First-principles data

According to r2SCAN+rVV10, a surface In atom (bonded to 3 P, and to C of the adsorbate; 0.1 Å below the adsorbate-free surface's top heavy atom) beside reacted GaMe3 (split into C2H6Ga (on P) and CH3 (on In)) on bare InP(110) (coverage 0.68 per nm²) (remark: other products may be lower) has a shortest In-P bond distance of 2.55 Å, a maximum bond distance r_max(In–P) of 2.67 Å and a d(In–C_ads) of 2.17 Å.